Simulation summary

Formula, Space group, System, Method, Result
In4PdIrBa2, "Amm2, No. 38", "(010) slab, 6.8 Å slab", HSE06, computed band-gap energy 0.0 eV
SnGe2Si5, Amm2, "Sb substituting for Sn, 12.5% Sb", r2SCAN, a-axis length 3.966 Å; cell parameter along the b axis 7.978 Å; lattice constant c 11.31 Å; mean dopant–neighbour distance over the 4 closest atoms 2.584 Å; change in cell volume per atom -0.044 %